First-principles data

| compound | symmetry | functional | remark | result |
|---|---|---|---|---|
| YBiOS2 | Ima2, No. 46 | LDA | - | hole effective mass (harmonic mean over directions) 1.369 m0 |
| Mg5CdS2Se2Te2 | P1, No. 1 | r2SCAN | - | hole effective mass (harmonic mean over directions) 0.716 m0 |
| LaGaTe2 | Pmc21 | r2SCAN | - | hole effective mass (harmonic mean over directions) 0.394 m0; maximum phonon frequency at Γ (simulation cell) 184.0 cm⁻¹ |
| RbHgBiF6 | P312, No. 149 | r2SCAN+D3(BJ) | doubtful | hole effective mass (harmonic mean over directions) 5.111 m0 |
| Nb2Se5 | C2/m, No. 12 | r2SCAN | doubtful: it relaxed to a cell whose proportions differ from the given one's by over 8% | hole effective mass (harmonic mean over directions) 0.878 m0 |
| TiSiC2 | P6_3mc, No. 186 | PBEsol | - | hole effective mass (harmonic mean over directions) 0.699 m0; G_VRH 76.22 GPa; modulus of elasticity (Hill average) 201.2 GPa; elastic stiffness constant C11 343.9 GPa; elastic stiffness constant C12 125.1 GPa |
| gallium vanadate | F-43m, No. 216 | rMGGAC | doubtful: the run may have ended in a false, metastable or unconverged electronic or spin state | hole effective mass (harmonic mean over directions) 2.948 m0 |
| Pb3CdSTe3 | Amm2, No. 38 | PBEsol | - | hole effective mass (harmonic mean over directions) 0.116 m0; G_VRH 17.88 GPa; modulus of elasticity (Hill average) 45.42 GPa; Poisson's ratio (Voigt–Reuss–Hill average) 0.270; longitudinal acoustic velocity (polycrystalline average) 2.736 km/s |